Simulation summary

r2SCAN run on Cs2SnBrClI4 [No. 107], -1.5% (001) biaxial strain (remark: doubtful) finished: hole effective mass (harmonic mean over directions) = 0.781 m_0
PBE+D3 run on Ga4SeS3 [No. 156], +1.6% biaxial strain parallel to (0001), zero out-of-plane strain finished: hole effective mass (harmonic mean over directions) = 0.324 m_0
PBE run on Zn2InAl3O8 [Cm], -3% biaxial strain in the (100) plane (remark: doubtful) finished: hole effective mass (harmonic mean over directions) = 1.931 m_0
PBEsol run on Ga3AlO6 [No. 8], +1.5% [100]/[010] shear strain (remark: doubtful: the differences between the cells may be largely numerical noise or rounding) finished: hole effective mass (harmonic mean over directions) = 3.211 m_0